Q: What does DFT (r2SCAN) give for the BiSr₂KO₅ (101) surface [#71]?
A: The surface energy γ is 0.74 J/m2.

Task: estimate the r2SCAN+rVV10 result for the (111) surface of potassium tetraselenotungstate (K₂WSe₄) [#62].
Answer: surface energy γ 0.24 J/m2

Q: What does DFT (r2SCAN) give for the MoNb₂Ti₃ (101̄) surface [#11]?
A: The surface energy γ is 2.16 J/m2.

Q: What does DFT (r2SCAN) give for the WC-type zirconium monotelluride (112̄0) surface?
A: The surface energy γ is 1.10 J/m2.

Q: What does DFT (r2SCAN) give for the HgAg₂GeTeSe₃ (100) surface [#1]?
A: The surface energy γ is 0.22 J/m2.

Q: What does r2SCAN+rVV10 give for the Sn₂Tl₂Rb (213) surface [#139]?
A: The surface energy γ is 0.50 J/m2.

Q: What does DFT (r2SCAN) give for the Ga₂Mn (210) surface [#123] (remark: perhaps lowered by a distortion)?
A: The surface energy γ is 1.12 J/m2.

Task: estimate the r2SCAN+rVV10 result for the In₄As₃Te (213) surface [#121].
Answer: surface energy γ 0.47 J/m2

Q: What does DFT (r2SCAN) give for the SrNaAs (112̄0) surface [#189] (remark: may be polar)?
A: The surface energy γ is 0.73 J/m2.

Q: What does DFT (r2SCAN) give for the GaNb₃C₂ (101̄0) surface [#194]?
A: The surface energy γ is 2.02 J/m2.

Task: estimate the DFT (r2SCAN) result for the Au₃Sr₂As (011) surface [#44].
Answer: surface energy γ 0.59 J/m2

Task: estimate the DFT (r2SCAN) result for the AlCo₄Fe₃ (112) surface [#123].
Answer: surface energy γ 2.66 J/m2

Q: What does DFT (r2SCAN) give for the AlGaCu₂Te₄ (100) surface [#82]?
A: The surface energy γ is 0.70 J/m2.

Q: What does DFT (r2SCAN) give for the AlCu₂ (001) surface [#63]?
A: The surface energy γ is 1.30 J/m2.

Q: What does r2SCAN+rVV10 give for the Cd₃MgS₄ (331) surface [#215]?
A: The surface energy γ is 0.78 J/m2.

Task: estimate the DFT (r2SCAN) result for the Zn₉Pd₂Ca₃ (001) surface [#71].
Answer: surface energy γ 0.94 J/m2

Q: What does DFT (r2SCAN) give for the Al₄ZnAs₄Se (0001) surface [#160]?
A: The surface energy γ is 0.87 J/m2.

Q: What does r2SCAN+rVV10 give for the H₆O₂TiF₆ (112) surface [#92] (remark: perhaps lowered by a distortion)?
A: The surface energy γ is 0.22 J/m2.

Task: estimate the r2SCAN+rVV10 result for the (001) surface of Zr2Se3S3 [Pm].
Answer: surface energy γ 0.17 J/m2

Q: What does DFT (r2SCAN) give for the VHf₅Si₄ (101) surface [#83]?
A: The surface energy γ is 2.41 J/m2.

Q: What does r2SCAN+rVV10 give for the (100) surface of RbSF5 [Pnma]?
A: The surface energy γ is 0.17 J/m2.

Q: What does DFT (r2SCAN) give for the (110) surface of Ni3Sn7 [Im-3m] (no spin)?
A: The surface energy γ is 0.40 J/m2.

Task: estimate the r2SCAN+rVV10 result for the (110) surface of Au2TeS2 [C2/m].
Answer: surface energy γ 0.06 J/m2

Task: estimate the DFT (r2SCAN) result for the CdBeGe₂Sb₄ (102) surface [#82].
Answer: surface energy γ 0.58 J/m2